r²SCAN run on Ni8W in I4/mmm, [100] axis strained uniaxially by -2.4% finished: volume per atom = 10.8 Å3/atom
mTASK run on MgS6Zn5 in C222 finished: orientationally averaged effective hole mass (harmonic average) = 0.506 m_0, median optical transition energy E_med = 8.562 eV